[DFT-PBEsol] (110)-oriented zinc blende Si0.5Ge0.5 surface, H-terminated 5.9 Å slab: surface energy γ relative to the bulk crystal and gas-phase H2 = 0.259 J m⁻²
[DFT-PBEsol] (10-10)-oriented wurtzite silicon carbide surface, H-terminated 13.3 Å slab: surface energy γ relative to the bulk crystal and gas-phase H2 = 0.012 J m⁻²